{"formula": "PtZn2", "sg": "Fm-3m, no. 225", "case": "neutral Pt-site vacancy (V_{Pt}), 24-site supercell, μ_Zn at the Zn-rich limit", "xc": "PET-OMat-S (machine-learned potential)", "defect formation energy [eV]": 0.65}
{"formula": "Si2TiZr", "sg": "Pmn21, no. 31", "case": "neutral Si-site vacancy (V_{Si}) (next to 2 Si, 3 Ti and 4 Zr), 32-site supercell, all Δμ = 0 relative to the elemental phases", "xc": "PBEsol", "defect formation energy [eV]": 3.05}
{"formula": "BiSb3Te6", "case": "neutral antisite Sb on the Te sublattice (Sb_{Te}) (site 4 of 6) in a sheet, 20-site supercell, all Δμ = 0 relative to the elemental phases", "xc": "PBEsol", "defect formation energy [eV]": 1.02}
{"formula": "Cd5MgS3Te3", "sg": "Pm, no. 6", "case": "neutral S-site vacancy (V_{S}) (next to 2 Cd and 2 Mg), 24-site supercell, all Δμ = 0 relative to the elemental phases", "xc": "r²SCAN", "remark": "doubtful: it includes the strain energy of another functional's geometry", "defect formation energy [eV]": 3.48}